Compound; Theory; Remark; Total energy with respect to the NiAs structure type [meV/atom]
wurtzite magnesium selenide; LDA; doubtful: it includes the strain energy of another functional's geometry; 70.11